Computed values

Calculations on Ni₃In₄ in C2/m with MACE-MPA-0 (machine-learned potential) yield a VRH shear modulus G of 31.22 GPa, an E_Hill of 81.88 GPa, a Poisson's ratio (Voigt–Reuss–Hill average) of 0.311, a longitudinal sound velocity v_l (polycrystalline) of 3.743 km s⁻¹, a polycrystalline shear wave velocity of 1.960 km s⁻¹ and a Debye temperature derived from elastic moduli of 246.6 K.
Calculations on the CoAl₆Ge₂(101̄0) surface in P6̄2m (5.7 Å thick film) with HSE06 yield a density of states within about 0.2 eV of the Fermi energy of 0.298 states/eV per atom.
With PBEsol, we obtain for TiNi₂CuAl₂ in Amm2 (remark: without LO-TO splitting) a top zone-centre optical mode of 316 1/cm.
With HISS, we obtain for the PdNi₄(100) surface in I4/mmm (8.9 Å thick film) (remark: doubtful: it includes the strain energy of another functional's geometry) a specific surface energy of 0.14 J/m2.
Calculations on a sheet of Na2PdCl6 in R-3 (4 layers) with r2SCAN+D3(BJ) yield an E_vac − E_CBM of 6.24 eV.
With SCAN+rVV10, we obtain for CsRb₄Br₅ in I4/mmm (remark: doubtful: it includes the strain energy of another functional's geometry) a formation energy per atom of -2.11 eV atom⁻¹.
Calculations on Co₂PdNi in P6̄m2 with PET-OMat-S (machine-learned potential) yield a formation energy per atom of 0.06 eV atom⁻¹.
With LDA, we obtain for the point defect Se_I in a sheet of La₂GeI₂ (1 out of 14) (remark: doubtful) a work function Φ of 5.08 eV.
Calculations on CaY₂Te₃ in P3̄m1 with PBEsol yield a density of states within about 0.4 eV of the Fermi energy of 0.409 states/eV per atom.
With LDA, we obtain for the point defect Sb_Te (site 2 of 3) in Pb₂SeTe in Pm (1 out of 6) (remark: doubtful: it includes the strain energy of another functional's geometry) a substitution energy of 1.04 eV.
With r2SCAN+SOC, we obtain for the (100) surface of MgLaRhGe2 in I-4m2 (6.2 Å film) a density of states within about 0.2 eV of the Fermi energy of 0.642 states/eV per atom.
With HSE06, we obtain for the NbSn(001) surface in Cmcm (11.1 Å thick film) a work function Φ of 3.66 eV.
With PBEsol, we obtain for Mg15AlPt8 in Imm2 a density of states within about 0.4 eV of the Fermi energy of 0.327 states/eV per atom.
With r2SCAN+rVV10, we obtain for Mo₂V₂S₃Se₅ in Pm (remark: doubtful: a missing or small moment may come from starting with too little spin, or none) a density of states within about 0.4 eV of the Fermi energy of 0.493 states/eV per atom.
Calculations on K₃NaO₂ in P3̄m1 with r²SCAN (remark: doubtful: it relaxed to a cell whose proportions differ from the given one's by over 8%) yield a calculated energy band gap of 0.99 eV.
With r²SCAN, we obtain for the neutral point defect V_Sc (6-fold site) in Sc₅NCl₈ in C2/m (28-atom supercell) (remark: doubtful: the moment doesn't fit the electron count, so bands are partly filled on this k-mesh) a calculated largest energy gap near the Fermi level of 1.991 eV and a calculated energy of the lowest unoccupied state relative to the highest occupied state of 0.000 eV.
With r²SCAN, we obtain for the MgCdSeTe(010) surface in Cc (13.2 Å thick film) a specific surface energy of 0.36 J/m2.
Calculations on an isolated sheet of ZrTeS₄ in C2/m (2-layer slab) with GLLB-SC yield a m_h* (harmonic average over directions) of 0.342 mₑ.
Calculations on the point defect Co_Zn (site 2 of 3) in Y₂AgZn₄Al₃ in C222 (1 out of 12) with PET-OMat-S (machine-learned potential) yield a substitution energy of 0.03 eV.
Calculations on the point defect I_Se (next to 4 Zn) in HgZn₃SSe₃ in P1 (1 out of 12) with HSE06 yield a calculated largest energy gap near the Fermi level of 1.371 eV and a calculated energy of the lowest unoccupied state relative to the highest occupied state of 0.000 eV.
Calculations on MoFe₂Pt₃ in P4/mmm with OFR2 yield a density of states within about 0.2 eV of the Fermi energy of 0.621 states/eV per atom, a spin polarization near E_F of -19.71 % and a largest on-site spin moment of 3.049 μB.
Calculations on the barium zinc oxysulfide(112̄0) surface in P3m1 (8.0 Å thick film) with PBEsol yield a valence band maximum below the vacuum level of 4.44 eV.
Calculations on the point defect O_F in Cs₂RbGaF₆ in Fm3̄m (1 out of 18) with PBEsol yield a calculated largest energy gap near the Fermi level of 4.559 eV and a calculated energy of the lowest unoccupied state relative to the highest occupied state of 0.000 eV.
Calculations on Br substituting for O (site 4 of 4) in BaH2I2O7 in C2/c (1 in 14) with LDA (remark: doubtful) yield a total spin moment per cell of 0.487 μB and a largest on-site spin moment of 0.157 μB.